Simulation summary

WMoSSe3 (space group Pmn21, orthorhombic), neutral missing selenium atom (site 3 of 3), 24-atom cell, from the pure elements
functional: vdW-DF-cx
remark: doubtful: it includes the strain energy of another functional's geometry
ΔEf: 3.46 eV

SnSiO4 (space group P21, monoclinic), neutral missing oxygen atom (site 2 of 4), 24-atom cell, from the pure elements
functional: SevenNet-l3i5 (machine-learned potential)
ΔEf: 3.68 eV

Cd3Zn3S5Se (space group P3m1, trigonal), neutral missing sulfur atom (site 3 of 5), 36-atom cell, from the pure elements
functional: DFT (LDA)
remark: doubtful: it includes the strain energy of another functional's geometry
ΔEf: 4.26 eV

WC-type niobium mononitride, neutral missing niobium atom, 54-atom cell, Nb-rich
functional: DFT-r2SCAN
ΔEf: 3.82 eV

HfTiSi4 (space group P21/m, monoclinic), neutral missing silicon atom (site 2 of 4), 24-atom cell, from the pure elements
functional: DFT-PBEsol
ΔEf: 1.74 eV

L11 silver antimony ditelluride, neutral antisite silver on the antimony sublattice, 28-atom cell, from the pure elements
functional: DFT-PBEsol
ΔEf: 0.21 eV

W3MoS4Te4 (space group P3m1, trigonal), neutral missing tellurium atom (site 3 of 4), 36-atom cell, from the pure elements
functional: DFT-r2SCAN
remark: doubtful: it includes the strain energy of another functional's geometry
ΔEf: 1.91 eV

GaAl2 (space group C2/m, monoclinic), neutral missing gallium atom, 36-atom cell, Ga-rich
functional: PET-OMAD-S (machine-learned potential)
ΔEf: 0.44 eV